{"formula": "NbZnCd2 intermetallic", "sg": "P4/mmm", "xc": "r²SCAN", "remark": "doubtful: it includes the strain energy of another functional's geometry", "energy of formation [eV per atom]": 0.1}